With r2SCAN, against HSE06's band edges, we obtain for F_i in cubic ordered In0.75Ga1.25O3 (space group Ia-3d) a donor ionization energy of 1.00 eV, an energy of the defect's acceptor level (E_VBM = 0) of 2.39 eV and an ionization energy of the deepest defect level, measured from the nearer band edge of 1.00 eV.

With r2SCAN+rVV10, we obtain for orthorhombic VSe5 (space group Cmcm) a ρ of 5.17 g cm⁻³, an E_compound − E_competing phases of 15 meV per atom, a cohesion energy of 3.49 eV/atom and a total DOS at the Fermi energy of 0.02 per eV per atom.

With HSE06, we obtain for orthorhombic LaZn3As3 (space group Pnma) a calculated E_gap of 0.4 eV.

With r2SCAN, we obtain for the (011) facet of orthorhombic NaAgGe (space group Imm2) (remark: on the NaGe side of (011), next to Ge and Na) an energy barrier for dissociating gaseous H2 on the surface (r²SCAN) of 0.91 eV and an energy of the H2 dissociation transition state with the r2SCAN functional of 0.91 eV.

With r2SCAN, we obtain for tetragonal SrRh4Ge6 (space group I-42m) a magnetization M of 0.0 Bohr magnetons per atom.

Calculations on tetragonal In4GeAs2Te (space group I-42m) with HSE06 yield a calculated minimum vertical gap between the valence and conduction bands of 0.33 eV and a calculated fundamental gap including spin–orbit effects of 0.16 eV.

With r2SCAN+rVV10, we obtain for the (0001) facet of trigonal Sr5Ta4O15 (space group P-3m1) a γ_surf of 1.1 J m⁻².

Calculations on tetragonal AgHg2InTe4 (space group I-42m) with r2SCAN+rVV10 yield a ρ of 6.91 g cm⁻³, an E_compound − E_competing phases of 1 meV per atom and a cohesion energy of 2.41 eV/atom.

Calculations on tetragonal FeGa3 (space group P4_2/mnm) with r2SCAN+rVV10 yield an elongation of the equilibrium crystal shape of 1, a flatness of the crystal's equilibrium form of 1.04, a Wulff-averaged surface energy of 1.71 J m⁻², a formation energy of a 5 nm nanoparticle of 0.099 eV/atom and a degree of sphericity of the equilibrium crystal habit of 0.94.

With r2SCAN, we obtain for the (110) facet of monoclinic W3Al2GeSi3 (space group C2) a γ_surf of 2.3 J m⁻².

With r2SCAN, we obtain for triclinic Bi3Nb12ReO36 (space group P1) an E_f of -2.6 eV/atom.

Calculations on tetragonal LiLaBi2 (space group P4/nmm) with r2SCAN yield a ρ of 8.13 g cm⁻³, an E_compound − E_competing phases of -17 meV per atom, a cohesion energy of 3.42 eV/atom and a total DOS at the Fermi energy of 0.28 per eV per atom.

Calculations on the (411) facet of tetragonal Co4Pt5 (space group I4/mmm) with r2SCAN yield a workfunction of 5.0 eV.

With r2SCAN+rVV10, we obtain for CdBe2Te3 (space group Cc) an E_f of -0.5 eV/atom.

Calculations on orthorhombic TbTiTaO6 (space group Pmn2_1) with HSE06 (remark: 4f levels left out) yield a calculated minimum vertical gap between the valence and conduction bands of 4.77 eV and a calculated fundamental gap including spin–orbit effects of 4.72 eV.

With r2SCAN, we obtain for tetragonal Sr2CuO2Se (space group P4/mmm) a calculated E_gap of 0.4 eV.